Computed values

| compound | space group | system | theory | remark | result |
|---|---|---|---|---|---|
| Nb3Al | Pm-3n | isolated [111] wire in vacuum, 0.45 nm in diameter,, 8 atoms per unit cell, composition Al2Nb6, T = 300 K, transport along the wire axis | RPBE on rescaled r²SCAN geometries | not checked against measurements; partly reconstructed from the ideal cut; functionals differ widely on its moments | ballistic conductance G with a rigid -0.2 eV shift of the Fermi level 1.04 G₀; ballistic conductance G with a rigid -0.1 eV shift of the Fermi level 0.966 G₀; ballistic conductance G with a rigid +0.1 eV shift of the Fermi level 0.919 G₀; ballistic conductance G with a rigid +0.2 eV shift of the Fermi level 0.401 G₀ |
| amorphous In-Ga-Zn-O (In:Ga:Zn = 1:2:1) | - | O atom (bonded to 1 In and 2 Ga at 1.86 to 2.21 Å), melt-quench model no. 6, without defects | LAK on r²SCAN geometries | such values missed their lab check; a learned potential made the glass | electric quadrupole coupling constant C_Q of the O-17 nucleus 4.25 MHz |
| GaP | F-43m | PKA on the Ga sublattice, 4-fold coordinated by P, 144 atoms in the cell, 0 K, knock-on direction ≈3° from [111] and 3° from an outward bond vector, P atom 2.4 Å ahead and 0.1 Å off that line | r²SCAN molecular dynamics | - | highest kinetic energy reached by any atom except the primary knock-on atom after a recoil of 6.91 eV 3.8 eV; highest kinetic energy reached by any atom except the primary knock-on atom after a recoil of 8.29 eV 4.7 eV; highest kinetic energy reached by any atom except the primary knock-on atom after a recoil of 9.95 eV 5.8 eV; highest kinetic energy reached by any atom except the primary knock-on atom after a recoil of 11.9 eV 7.2 eV; highest kinetic energy reached by any atom except the primary knock-on atom after a recoil of 13.1 eV 8.1 eV; highest kinetic energy reached by any atom except the primary knock-on atom after a recoil of 14.3 eV 8.9 eV |
| transfer of one chlorine atom from SiH3Cl* to the surface, leaving SiH3*, on CoSi(100) (Co/Si-terminated, 3.4 preadsorbed CO/nm²) | - | periodic surface cell of 1.17 square nanometres | r²SCAN+rVV10//rev-vdW-DF2 | not checked against measurements; it may split as it lands; the slab's lower magnetic state isn't used | ΔrE for separately adsorbed species -0.22 eV |
| amorphous indium zinc oxide with an atomic In:Zn ratio of 1:1 | - | metal atom (of those within 4 Å) whose 1s level changes most at an O vacancy (charge +2) | r²SCAN ΔSCF | not checked against measurements; a learned potential made the glass; without the cell's charged background, about 0.2 eV higher per unit of positive charge; some sites aren't minima in HSE06; some sites include a lasting rearrangement of the glass | average In 3d binding energy shift for 15 sites occupied by In, with respect to the In average in the defect-free film 0.29 eV; minimum In 3d core-level binding-energy shift over 15 In sites (relative to the In mean in the defect-free film) -0.28 eV; ΔBE(In 3d) relative to the In mean in the defect-free film (max of 15 In sites) 0.58 eV; average In 3d chemical shift for indium bonded to 4 O (5 sites, relative to the mean indium binding energy in the defect-free film) 0.38 eV; average In 3d chemical shift for indium bonded to 5 O (8 sites, relative to the mean indium binding energy in the defect-free film) 0.30 eV |
| transition state for the gas-phase ligand-exchange reaction Mo(CH3)3Cl2 + Al(CH3)3 → Mo(CH3)4Cl + Al(CH3)2Cl | - | reaction path with spin multiplicity 2 | ωB97X-D3(BJ) | - | absolute value of the imaginary frequency 79 cm⁻¹; net charge of the first reactant fragment from Hirshfeld population analysis 0.24 e; integrated spin density on the atoms of reactant 1 0.99 |
| gas-phase dissociation CoCp(CO)(CNMe)⁺ → CoCp(CNMe) + CO⁺ | - | CNMe: methyl isocyanide | ωB97M-V//ωB97X-D3(BJ) | not checked against measurements; the double hybrid and the other functionals disagree | dissociation energy D_0 9.37 eV |
| perovskite SrZrO3 with 4 Sn for Zr in 8 formula units | - | one quasi-random cell, stress-free, space group P-1, pseudocubic axes a ≤ b ≤ c | LDA | the same calculation in PBEsol on the r2SCAN+rVV10 structure missed its lab check | ion-clamped dielectric constant in the a direction 4.42; high-frequency relative permittivity ε∞ in the b direction 4.45; optical-frequency dielectric constant for E ∥ c 4.45 |
| (2×1) Si(001) with H termination everywhere else | - | band of the Ge-H stretch of GeH bonded to Ge and two Si (one mode per cell) at the reacting site before the step Br* + H* → HBr(g) (at the two atoms of one dimer (Ge-Br and Ge-H)), slab model with a cell area of 2.4 nm² | rev-vdW-DF2 | - | harmonic frequency ω 1995 cm⁻¹ |
| single W adatom on the Mo_0.75Pd_0.25 top layer of Mo(110) | - | - | transition-state theory on RPBE with r²SCAN+rVV10's prefactor | not checked against measurements; the added element's arrangement is assumed | hop frequency per pathway in the easiest direction at 25 °C 3.1e-11 s⁻¹; hop frequency per pathway in the easiest direction at 100 °C 1.2e-06 s⁻¹; hop frequency per pathway in the easiest direction at 250 °C 0.19 s⁻¹; hop frequency per pathway in the easiest direction at 400 °C 150 s⁻¹ |
| O vacancy with added N near the amorphous SiO2/amorphous InGaZnO4 interface | - | at a depth of 0.3 Å in amorphous SiO2 from interface 1 | HISS | one site in one model; a nearby site is lower; a lower state of another sort isn't counted; the passivant doesn't stay bonded at the defect; includes a wider rearrangement of the stack; an unsure charge correction; its depth differs with its charge; not checked against measurements | energy required to remove the N atom to a free atom, with the Fermi level at the VBM of amorphous InGaZnO4 9.76 eV; energy gain on capture of a free N atom (positive if bound), Fermi level at the centre of the a-InGaZnO4 gap 4.43 eV |
| Ba-Nb co-doped Pbcn HfO2 (3.12 cat.% Ba, 6.25 cat.% Nb) | - | relaxed lattice parameters and positions (zero stress), one Hf29Nb2BaO64 SQS, no configurational averaging | PBEsol | not checked against measurements | computed electronic band gap (counting any defect levels) 3.4 eV |